Simulation summary

According to r2SCAN+rVV10, a bilayer with MoTeSe on top of PtSSe has a binding energy between the layers of 16.13 meV/Å², an interface spacing of 3.477 Å and an interfacial dipole step ΔV of 0.03 eV.